First-principles data

Formula  System  Functional  Remark  Result
single layer of SnS-type SnGeSSe with Ge and S in the upper sublayer and Sn and Se in the lower sublayer  relaxed from a polar start  PBEsol  not checked against measurements  computed band gap 0.9 eV
Sr-Zr co-doped h-BN-like AlN (8.33% Sr, 8.33% Zr of cation sites), constrained to be planar  stress-free, one quasi-random Al40Sr4Zr4N48 cell  LDA  the same calculation in HSE06 missed its lab check  computed band gap (counting any defect levels) 1.9 eV
Zn+Hf co-substituted Al$_{0.75}$Sc$_{0.25}$N in the zinc blende structure (cation site fractions: Zn 4.17%, Hf 4.17%)  stress-free, one quasi-random Al32Sc12Hf2Zn2N48 cell  HSE06 on r²SCAN+rVV10 geometries  this method missed its lab check  computed band gap (counting any defect levels) 3.4 eV
P21/c monoclinic phase of HfO$_{2}$ with Al dopants on 6.25% of cation sites and Ta co-dopants on 6.25%  clamped to the polar phase's (001) plane at +2% biaxial strain, in its own lowest orientation, one quasi-random Hf28Al2Ta2O64 cell  HSE06 on r²SCAN+rVV10 geometries  not checked against measurements  computed band gap (counting any defect levels) 5.3 eV
vacancy-compensated Al-doped Pca2₁ HfO$_{2}$, Al on 12.5% of cation sites and vacancies on 3.12% of O sites  clamped to the polar phase's (001) plane at 0% biaxial strain, in its own lowest orientation, one quasi-random Hf28Al4O62 cell  r²SCAN+rVV10  not checked against measurements  computed band gap (counting any defect levels) 4.3 eV
perovskite-phase BaTiO$_{3}$  (001) film clamped to the lattice of LaNiO3, space group P4mm  DD-PBE0 on r²SCAN+rVV10 geometries  not checked against measurements  computed band gap 3.6 eV
HfO$_{2}$ (polar orthorhombic, No. 29) doped with La and V on 3.12% and 3.12% of the cation sites respectively  stress-free, one quasi-random Hf30LaVO64 cell, lowest unconstrained path found for polarization reversal in 32 formula units  HSE06 on r²SCAN+rVV10 geometries  -  computed band gap (at the transition state) 3.8 eV
substoichiometric polar Pca2_1 Hf$_{0.5}$Zr$_{0.5}$O$_{2}$ with uncompensated oxygen vacancies occupying 3.12% of the O sublattice  (001) film at -2% biaxial strain, one quasi-random Hf16Zr16O62 cell  HSE06 on r²SCAN+rVV10 geometries  not checked against measurements  computed band gap (counting any defect levels) 2.4 eV